Relaxed structures from a DFT study of the gas-phase abstraction Rh(EtCp)(chd) + H → Rh(cyclo[CH2CHCHCHCHCH])(EtCp) + H2; chd: 1,3-cyclohexadiene

They can include metastable forms and fragments. Learned potentials proposed many of the starting structures.

The reactants' complex (13 C, 18 H and 1 Rh atoms, doublet), relaxed in ωB97X-D3(BJ):
32
pbc="F F F"
Rh 0.066 -0.244 -0.855
C -1.729 2.548 1.31
H -1.651 1.503 1.651
H -1.732 3.201 2.196
H -2.705 2.663 0.812
C -0.58 2.904 0.37
H -0.695 3.948 0.026
H 0.378 2.876 0.917
C -0.47 2.011 -0.838
C -1.521 1.282 -1.466
H -2.554 1.227 -1.125
C -0.981 0.591 -2.593
H -1.539 -0.028 -3.293
C 0.41 0.948 -2.702
H 1.098 0.619 -3.479
C 0.716 1.817 -1.622
H 1.692 2.252 -1.406
C -0.352 -1.34 1.772
H -1.127 -0.902 2.409
C 0.641 -0.432 1.165
H 0.741 0.572 1.587
C 1.666 -0.984 0.367
H 2.553 -0.368 0.179
C 1.933 -2.476 0.44
H 2.609 -2.633 1.303
H 2.48 -2.816 -0.453
C 0.67 -3.323 0.635
H 0.189 -3.505 -0.342
H 0.939 -4.316 1.032
C -0.343 -2.665 1.537
H -1.123 -3.296 1.977
H 0.321 -1.637 -1.509
